Simulation summary

## trigonal vanadium(IV) selenide (P-3m1, #164), at a (0001) biaxial strain of +1.5%
DFT-HSE06 results
largest single-site spin moment (m_max): 1.444 μ_B

## HgZnS2 (P3m1), P substituting for S (site 1 of 6), 1 in 18
DFT (LDA) results
remark: doubtful: it includes the strain energy of another functional's geometry
energy of substitution: 1.6 eV